Q: What does r2SCAN give for Ta2NbAlB8 in P6/mmm?
A: The density ρ is 8.71 g cm⁻³, the E_compound − E_competing phases is 72 meV per atom, the crystal binding energy relative to isolated atoms is 6.83 eV atom⁻¹ and the total density of states (TDOS) at EF is 0.24 per eV per atom.

Task: estimate the r2SCAN result for Chevrel-phase NaMo₆Se₈.
Answer: density ρ 6.36 g cm⁻³, E_compound − E_competing phases 20 meV per atom, crystal binding energy relative to isolated atoms 4.38 eV atom⁻¹ and total density of states (TDOS) at EF 0.58 per eV per atom